Simulation summary

According to HSE06, B on Ga's site next to a vacancy of Ga in zinc-blende GaAs in F-43m (charge 0, spin 3/2, about Cs symmetry, nucleus: As with 1 B at 2.13 Å and 2 Ga at 2.49 to 2.50 Å, with the most spin) (remark: the ground state is unsure; the isotropic part lacks core polarization; in a test radical the isotropic part was over 25% off the all-electron value) has a ⁷⁵As isotropic hfcc of 84.5 MHz and a ⁷⁵As anisotropic hyperfine constant b (A∥ = a + 2b) of 63.4 MHz.